{"compound": "I4 O1 W1", "space_group": "I4/m", "method": "r²SCAN+rVV10", "D_calc [g/cm³]": 6.34, "formation energy with respect to competing phases [meV per atom]": -7, "cohesive energy per atom [eV/atom]": 3.49}
{"compound": "Ge1 P2 S6 Zn1", "space_group": "R3", "method": "r²SCAN with independent particles and HSE06's gap, where absorption reaches 1 per μm", "remark": "by direct transitions alone, 0.57 eV above the indirect gap", "threshold energy hν for an absorption coefficient of 1 per micron [eV]": 3.13}
{"compound": "InNbO₃ (indium niobium oxide)", "space_group": "R-3", "method": "r²SCAN+rVV10", "me* [mₑ]": 2.12}
{"compound": "F6 K1 Na1 Si1", "space_group": "F-43m", "method": "r²SCAN", "ΔEf [eV/atom]": -3.4}